Simulation summary

SevenNet-0 (machine-learned potential) predicts that the yttrium titanium nitride YTi₂N₃ (I4/mmm, #139) (under an applied pressure of 4.5 GPa) has a lowest zone-centre optic mode frequency (negative when imaginary) of 156.0 cm-1.
hybrid DFT (HSE06) gives the manganese nitride Mn₆N (P3̄1m, #162) (under biaxial strain of -1.6% in the (0001) plane) a lowest zone-centre optic mode frequency (negative when imaginary) of 187.8 cm-1.
DFT-PBEsol gives BaTeF6 (C2/m) a lowest zone-centre optic mode frequency (negative when imaginary) of 19.83 cm-1, an ε_∞ (isotropic average) of 2.155 and a mean long-wavelength refractive index of 1.468.
MACE-MPA-0 (machine-learned potential) predicts that the lanthanum zinc germanide LaZnGe (Imma, #74) has a lowest zone-centre optic mode frequency (negative when imaginary) of 33.54 cm-1.
DFT (r2SCAN) gives LaBiO₂Te (I4mm, #107) a lowest zone-centre optic mode frequency (negative when imaginary) of 39.81 cm-1.
DFT-PBEsol predicts that the Y-Ir-Pd compound Y₄Ir₃Pd (P4/mmm, #123) has a lowest zone-centre optic mode frequency (negative when imaginary) of 74.09 cm-1, a phonon resistivity ρ_ph perpendicular to c at T = 300 K of 12.23 μΩ cm, an e-ph resistivity at 300 K (I ∥ c) of 8.395 μΩ cm, an electron-phonon coupling constant λ of 0.200 and an electronic mean free path ℓ at 300 K of 15.41 nm.
DFT (r2SCAN) gives Ir4P4Te3S (R3) a lowest zone-centre optic mode frequency (negative when imaginary) of 106.6 cm-1.
DFT-PBEsol predicts that NaZrAsO₅ (C2/c, #15) has a lowest zone-centre optic mode frequency (negative when imaginary) of 52.97 cm-1, an ε_∞ (isotropic average) of 3.642 and a mean long-wavelength refractive index of 1.908.
DFT (r2SCAN) gives ordered Sc₀.₄In₀.₂Al₀.₄N (R3̄m, #166) (under an applied pressure of 4 GPa) a lowest zone-centre optic mode frequency (negative when imaginary) of 106.2 cm-1, an average lattice thermal conductivity at 300 K of 12.94 W m-1 K-1, a 300 K lattice thermal conductivity (LTC) transverse to the c axis of 15.63 W m-1 K-1, a lattice thermal conductivity parallel to c (300 K) of 7.568 W m-1 K-1 and a directionally averaged lattice thermal conductivity at 300 K without isotope scattering of 12.95 W m-1 K-1.
MACE-MPA-0 (machine-learned potential) gives ordered Ge₀.₈₇₅Si₀.₁₂₅ (Cm, #8) (+4.5% [100]/[010] shear strain) a lowest zone-centre optic mode frequency (negative when imaginary) of 68.61 cm-1.
MACE-MPA-0 (machine-learned potential) gives TiNbVW (F-43m) (at 4.5 GPa) a lowest zone-centre optic mode frequency (negative when imaginary) of 163.7 cm-1.
hybrid DFT (HSE06) gives Y4Au3Li (P4/mmm) (+2.4% biaxial strain in the (001) plane) a lowest zone-centre optic mode frequency (negative when imaginary) of 34.50 cm-1.
PET-OMAD-S (machine-learned potential) predicts that WMoAl2 (Cmmm) has a lowest zone-centre optic mode frequency (negative when imaginary) of -53.19 cm-1.
PET-MAD-S 1.6 (machine-learned potential) predicts that the rubidium sodium bismuth bromide RbNa₂BiBr₆ (R3, #146) has a lowest zone-centre optic mode frequency (negative when imaginary) of 38.38 cm-1.
DFT (r2SCAN) gives the scandium indium yttrium nitride Sc₃InYN₅ (R3m, #160) a lowest zone-centre optic mode frequency (negative when imaginary) of 90.98 cm-1, an average lattice thermal conductivity at 300 K of 10.51 W m-1 K-1, a 300 K lattice thermal conductivity (LTC) transverse to the c axis of 11.88 W m-1 K-1, a lattice thermal conductivity parallel to c (300 K) of 7.788 W m-1 K-1 and a directionally averaged lattice thermal conductivity at 300 K without isotope scattering of 10.52 W m-1 K-1.
DFT-PBEsol gives the chromium aluminum hydride CrAlH₆ (R3̄, #148) a lowest zone-centre optic mode frequency (negative when imaginary) of 222.5 cm-1.
DFT-PBEsol gives RbGaAsH (P3m1, #156) a lowest zone-centre optic mode frequency (negative when imaginary) of 77.67 cm-1.
MACE-MPA-0 (machine-learned potential) predicts that the zirconium ruthenium silicide ZrRu₆Si₄ (P6̄m2, #187) has a lowest zone-centre optic mode frequency (negative when imaginary) of 79.12 cm-1.
DFT-PBEsol gives the sodium hafnium tungsten oxide Na₂HfWO₆ (R3̄, #148) (remark: doubtful: two programs disagree under PBEsol) a lowest zone-centre optic mode frequency (negative when imaginary) of 22.81 cm-1.
DFT (r2SCAN) predicts that the vanadium nitride V₃N (P6₃22, #182) (lattice parameters set to W₃N values) has a lowest zone-centre optic mode frequency (negative when imaginary) of 95.14 cm-1.
SevenNet-l3i5 (machine-learned potential) predicts that Ca2LaBiO6 (R-3) has a lowest zone-centre optic mode frequency (negative when imaginary) of 114.1 cm-1.
LC-ωPBE gives Sr₄Al₆O₁₂Te sodalite a lowest zone-centre optic mode frequency (negative when imaginary) of 64.27 cm-1.
DFT (LDA) predicts that kesterite Ag₂ZnSnTe₄ (+2.25% biaxial strain parallel to (001), zero out-of-plane strain) has a lowest zone-centre optic mode frequency (negative when imaginary) of 36.71 cm-1.
DFT-PBEsol gives Mg₂CaBN₃ (P6₃/mmc, #194) (under biaxial strain of -0.5% in the (0001) plane) a lowest zone-centre optic mode frequency (negative when imaginary) of 44.69 cm-1.